ScZr8 (P6/mmm), (10-10) surface, 14.9 Å film
functional: PBEsol
work function φ: 4.24 eV

La3GaO (lanthanum gallium oxide) (P4/mmm), (110)-oriented surface, 8.0-Å-thick slab
functional: rMS-RPBEl
work function φ: 2.51 eV

intermetallic CaTaIr (P4/nmm), (101)-oriented surface, 15.0-Å-thick slab
functional: vdW-DF-C09
work function φ: 3.30 eV

intermetallic Ti2Ag5 (I4/mmm), (110)-oriented surface, 10.2-Å-thick slab
functional: WC
work function φ: 3.80 eV